Computed values

DFT (LDA) run on SrPo [Fm-3m], (001) surface, 16.9 Å film (remark: doubtful: it includes the strain energy of another functional's geometry) finished: surface formation energy = 0.40 J/m²